DFT results

LiRbSb2Se4 in Cmcm
functional: r2SCAN+rVV10
calculated energy gap: 0.36 eV

EuPdI4O12 in P1
functional: HSE06 hybrid DFT
calculated energy gap: 0.50 eV

ZnN2H6Cl in C2/c
functional: HSE06 hybrid DFT
calculated energy gap: 0.00 eV

FeW3B4 in Pmm2
functional: r2SCAN meta-GGA
calculated energy gap: 0.00 eV